r2SCAN gives F on O's site in amorphous InGaZnO4 of low density (5.53 g/cm³) (at an O site originally bonded to Ga at 1.81 Å, Ga at 1.90 Å, In at 2.14 Å) (remark: a learned potential made the glass; not checked against measurements; one site in one model) a V_O filling energy per ½F2 (charge 0 vacant, +1 occupied, ε_F at the CBM, negative if energy is released) of -4.92 eV and a V_O filling energy per ½F2 (charge +2 vacant, +1 occupied, ε_F at the CBM, negative if energy is released) of -4.22 eV.

HISS gives O-site N in amorphous In-Zn mixed oxide ([In]:[Zn] = 5:1) (O site, d(Zn–O) = 1.86, 1.98 Å and d(In–O) = 2.04 Å in the defect-free cell) (remark: a learned potential made the glass; not checked against measurements, and a related check on crystals missed; one site in one model) a V_O filling energy per ½N2 (charge 0 vacant, -1 occupied, ε_F at the CBM, negative if energy is released) of 2.28 eV and a V_O filling energy per ½N2 (charge +2 vacant, -1 occupied, ε_F at the CBM, negative if energy is released) of 1.08 eV.